CdHgEu2 [Fm-3m, cubic], in the unit cell of Eu2HgIn
functional: DFT-PBE
net magnetization: 3.5 μ_B/atom

MgF2 [P63/mmc, hexagonal]
functional: vdW-DF-cx
theoretical E_g: 5.5 eV
measured: MgF2 (P42/mnm): band gap 12.2 eV